compound; method; result
F-43m AgI(110) on Fd-3m Ge(110); r²SCAN+rVV10 with HSE06 band edges; "valence band lineup (AgI measured from Ge) -0.890 eV; conduction band lineup (AgI measured from Ge) 0.715 eV"
F-43m ZnTe(110) deposited on Pnma SrV2O6(001); r²SCAN+rVV10 with HSE06 band edges; "valence band lineup (ZnTe measured from SrV2O6) 3.31 eV; conduction band lineup (ZnTe measured from SrV2O6) 1.13 eV"
P-4m2 HgCdTe2(001) [zincblende (100)] deposited on P-4m2 CdZnTe2(100) [zincblende (110)]; r²SCAN+rVV10 with HSE06 band edges; "valence band lineup (HgCdTe2 measured from CdZnTe2) 0.0882 eV; conduction band lineup (HgCdTe2 measured from CdZnTe2) -1.01 eV"
P42/mnm SnO2(110) on Pm-3m Na3OCl(110), fit 2; r²SCAN+rVV10 with HSE06 band edges; "valence band lineup (SnO2 measured from Na3OCl) -2.90 eV; conduction band lineup (SnO2 measured from Na3OCl) -3.70 eV"